Computed values

PET-OMat-S (machine-learned potential) predicts that InSc$_{2}$YN$_{4}$ (I$\bar{4}$m2) (uniaxial strain ε = -1.6% along [110]) has a strain-induced change in total energy of 2.918 meV atom⁻¹ and a uniaxial normal stress (compression negative) of -4.661 GPa.
PET-MAD-S 1.6 (machine-learned potential) gives CdGaCu (Pmmm) ((001) plane strained biaxially by -0.75%) a strain-induced change in total energy of 1.151 meV atom⁻¹ and a mean in-plane stress σ$_{∥}$ (positive = tensile) of -1.358 GPa.